{"formula": "orthorhombic TiMo3CN(010) surface", "sg": "Imm2", "case": "thickness t = 8.5 Å", "xc": "PBE", "remark": "doubtful: it includes the strain energy of another functional's geometry", "surface energy [J/m2]": 2.0}
{"formula": "trigonal Al2PAs(11-20) surface", "sg": "P3m1", "case": "thickness t = 9.9 Å", "xc": "PET-OMat-S (machine-learned potential)", "surface energy [J/m2]": 0.7}
{"formula": "CrSi2", "sg": "I4/mmm", "case": "(110) surface, 6.5 Å film", "xc": "SevenNet-l3i5 (machine-learned potential)", "surface energy [J/m2]": 1.7}
{"formula": "trigonal Cd2SeTe(11-20) surface", "sg": "P3m1", "case": "thickness t = 4.4 Å", "xc": "LDA", "surface energy [J/m2]": 0.3}
{"formula": "monoclinic cadmium mercury zinc selenide (CdHg2Zn3Se6)", "sg": "Cm", "case": "(010) face, thickness t = 12.7 Å", "xc": "Stillinger-Weber (force field)", "surface energy [J/m2]": 0.7}
{"formula": "AuGaO3", "sg": "Cc", "case": "(010) surface, 6.3 Å film", "xc": "PBEsol", "surface energy [J/m2]": 0.6}
{"formula": "tetragonal yttrium scandium nitride (YScN2)", "sg": "P4/mmm", "case": "(110) face, thickness t = 21.3 Å", "xc": "PBE", "surface energy [J/m2]": 0.9}
{"formula": "orthorhombic W-Mo compound WMo3(010) surface", "sg": "Immm", "case": "thickness t = 8.9 Å", "xc": "PET-MAD-S 1.6 (machine-learned potential)", "surface energy [J/m2]": 3.1}
{"formula": "pyrite-type PtSb2(001) surface", "case": "thickness t = 12.9 Å", "xc": "PET-MAD-S 1.6 (machine-learned potential)", "surface energy [J/m2]": 0.9}
{"formula": "rhombohedral Bi(11-20) surface", "case": "thickness t = 9.2 Å", "xc": "PET-MAD-S 1.6 (machine-learned potential)", "surface energy [J/m2]": 0.3, "experimental value": "Bi (phase not stated): mean surface energy = 0.55 J/m² (523 K, approximate value)"}
{"formula": "HfSi", "sg": "P63/mmc", "case": "(10-10) surface, 13.0 Å film", "xc": "PBE", "surface energy [J/m2]": 1.3}
{"formula": "orthorhombic cobalt telluride (CoTe2)", "sg": "Pnnm", "case": "(010) face, thickness t = 15.5 Å", "xc": "r2SCAN", "remark": "doubtful: it includes the strain energy of another functional's geometry", "surface energy [J/m2]": 0.2}
{"formula": "tetragonal calcium beryllium zinc germanide (CaBeZnGe2)", "sg": "P4/nmm", "case": "(100) face, thickness t = 6.1 Å", "xc": "LDA", "surface energy [J/m2]": 1.1}
{"formula": "Ni2B", "sg": "I4/mcm", "case": "(101) surface, 4.9 Å film", "xc": "SevenNet-0 (machine-learned potential)", "surface energy [J/m2]": 2.0}
{"formula": "rutile TiO2(110) surface", "sg": "P4_2/mnm", "case": "thickness t = 13.1 Å", "xc": "PBE", "surface energy [J/m2]": 0.3, "experimental value": "TiO2 (rutile, P42/mnm): mean surface energy = 2.2 J/m² (surface enthalpy)"}
{"formula": "orthorhombic tungsten iridium oxide (WIrO4)", "sg": "Cmmm", "case": "(100) face, thickness t = 9.8 Å", "xc": "PET-OMat-S (machine-learned potential)", "surface energy [J/m2]": 1.6}
{"formula": "tetragonal magnesium mercury sulfide (MgHgS2)", "sg": "P4/mmm", "case": "(110) face, thickness t = 10.9 Å", "xc": "PBEsol", "remark": "doubtful: it includes the strain energy of another functional's geometry", "surface energy [J/m2]": 0.4}
{"formula": "rhombohedral Sn2CGe(11-20) surface", "sg": "R3m", "case": "thickness t = 3.9 Å", "xc": "LDA", "surface energy [J/m2]": 0.6}
{"formula": "orthorhombic titanium niobium silicide (TiNbSi2)", "sg": "Immm", "case": "(010) face, thickness t = 6.8 Å", "xc": "PBE", "surface energy [J/m2]": 1.3}
{"formula": "trigonal In2AlP2Sb(11-20) surface", "sg": "P-3m1", "case": "thickness t = 3.8 Å", "xc": "r2SCAN", "surface energy [J/m2]": 0.4}
{"formula": "hexagonal molybdenum indium selenide (Mo3InSe3)", "sg": "P6_3/m", "case": "(0001) face, thickness t = 4.5 Å", "xc": "CHGNet 0.3.0 (machine-learned potential)", "surface energy [J/m2]": 0.5}
{"formula": "KLaHf2O6", "sg": "I-42m", "case": "(100) surface, 8.5 Å film", "xc": "SevenNet-0 (machine-learned potential)", "surface energy [J/m2]": 1.0}
{"formula": "monoclinic Ti2GaSeS2(100) surface", "sg": "C2", "case": "thickness t = 3.5 Å", "xc": "MACE-MPA-0 (machine-learned potential)", "surface energy [J/m2]": 0.4}
{"formula": "ScInN2", "sg": "R-3m", "case": "(11-20) surface, 8.2 Å film", "xc": "LDA", "remark": "doubtful: it includes the strain energy of another functional's geometry", "surface energy [J/m2]": 2.4}
{"formula": "NiCu", "sg": "C2/m", "case": "(100) surface, 4.0 Å film", "xc": "MEAM (force field)", "surface energy [J/m2]": 1.3}
{"formula": "tetragonal Fe-Co-Pd compound Fe2CoPd(110) surface", "sg": "P4/mmm", "case": "thickness t = 3.8 Å", "xc": "PBEsol", "surface energy [J/m2]": 2.3}
{"formula": "orthorhombic Hf4CN(010) surface", "sg": "Cmmm", "case": "thickness t = 7.6 Å", "xc": "r2SCAN+rVV10", "remark": "doubtful: it includes the strain energy of another functional's geometry", "surface energy [J/m2]": 2.6}
{"formula": "galena (PbS)", "case": "(001) face, thickness t = 12.1 Å", "xc": "CHGNet 0.3.0 (machine-learned potential)", "surface energy [J/m2]": 0.1}
{"formula": "Ga4P2AsSb", "sg": "R3m", "case": "(11-20) surface, 10.0 Å film", "xc": "PBE", "remark": "doubtful: it includes the strain energy of another functional's geometry", "surface energy [J/m2]": 0.5}
{"formula": "HfNbO4", "sg": "Pmmn", "case": "(100) surface, 5.4 Å film", "xc": "PET-OMat-S (machine-learned potential)", "surface energy [J/m2]": 1.3}
{"formula": "orthorhombic Cs2ZrPAs(100) surface", "sg": "Immm", "case": "thickness t = 10.4 Å", "xc": "PBE", "surface energy [J/m2]": 0.2}
{"formula": "orthorhombic Ta-Nb compound TaNb(010) surface", "sg": "Cmmm", "case": "thickness t = 9.3 Å", "xc": "MACE-MPA-0 (machine-learned potential)", "surface energy [J/m2]": 2.2}